Simulation summary

Compound, Space group, Method, Net magnetic moment [μB per atom]
Au2In2Mo9Se11, C2/c, HSE, 0.00
rhombohedral SnYS₂, R3̄m, r²SCAN+rVV10, 0.00
rhombohedral Ga₄ZnON₄, R3m, r²SCAN, 0.00
Ac2CuO4, P4/nmm, r²SCAN+U, 0.00
orthorhombic In₃Li₂NaSe₃S₃, I2₁2₁2₁, r²SCAN+rVV10, 0.00
ZnIn7Ga2ON9, Cm, r²SCAN, 0.00
monoclinic Ga₄Zn₉Te₁₁, Cm, r²SCAN, 0.00
tetragonal CdHgAg, I4mm, r²SCAN+rVV10, 0.00
MgCu2Ge, Cmcm, r²SCAN, 0.00
tetragonal PbNb₅Ti₂Zr₂, P4/mmm, r²SCAN, 0.00
triclinic GaAgGe₂AsP₃, P1, r²SCAN, 0.00
Y4Si3H4Br4F10, C2/m, r²SCAN, 0.00